Computed values

Compound, Symmetry, Theory, Formation energy from the elements [eV per atom]
InB5AsSb5, P3m1, SevenNet-l3i5 (machine-learned potential), 0.3